First-principles data

With r²SCAN, we obtain for tetragonal Ca2AgAu4Si3 (P-4m2, tetragonal) an electronic density of states at the Fermi level N(E_F) of 0.34 per eV per atom. With r²SCAN, we obtain for tetragonal NbV2Au2 (I4/mmm, tetragonal) an electronic density of states at the Fermi level N(E_F) of 0.58 per eV per atom. Calculations on trigonal TiNbAlC (P-3m1, trigonal) with r²SCAN yield an electronic density of states at the Fermi level N(E_F) of 0.26 per eV per atom. With r²SCAN, we obtain for tetragonal Au2Zn2In (P4/mbm, tetragonal) an electronic density of states at the Fermi level N(E_F) of 0.28 per eV per atom. With r²SCAN, we obtain for tetragonal Sc5MgRu4 (P4/mmm, tetragonal) an electronic density of states at the Fermi level N(E_F) of 0.53 per eV per atom. Calculations on MnPt4CuGa2 (P4/mmm) with r²SCAN yield an electronic density of states at the Fermi level N(E_F) of 0.31 per eV per atom. Calculations on tetragonal Zr4RuCu3 (P4/mmm, tetragonal) with r²SCAN yield an electronic density of states at the Fermi level N(E_F) of 0.94 per eV per atom. With r²SCAN, we obtain for SrRh2Sn2 (I4/mmm) an electronic density of states at the Fermi level N(E_F) of 0.33 per eV per atom. With r²SCAN, we obtain for SrNi4Au8 (I4/mmm) an electronic density of states at the Fermi level N(E_F) of 0.55 per eV per atom. With r²SCAN, we obtain for BaAu6Ge2 (P4/mmm) an electronic density of states at the Fermi level N(E_F) of 0.29 per eV per atom. With r²SCAN, we obtain for orthorhombic Au8Ga (Immm, orthorhombic) an electronic density of states at the Fermi level N(E_F) of 0.29 per eV per atom. Calculations on Ba6Te3SeBr2 (C2/m) with r2SCAN+rVV10 yield an electronic density of states at the Fermi level N(E_F) of 0.35 per eV per atom. Calculations on tetragonal Sr3Ca12Y (P4/mmm, tetragonal) with r²SCAN yield an electronic density of states at the Fermi level N(E_F) of 1.04 per eV per atom. Calculations on monoclinic Sr4RhPd (C2/c, monoclinic) with r²SCAN yield an electronic density of states at the Fermi level N(E_F) of 0.54 per eV per atom. Calculations on orthorhombic Ca3Pd3TlPb2 (Amm2, orthorhombic) with r²SCAN yield an electronic density of states at the Fermi level N(E_F) of 0.41 per eV per atom. Calculations on Hf2Nb3Ga4 (P21/c) with r²SCAN yield an electronic density of states at the Fermi level N(E_F) of 0.54 per eV per atom.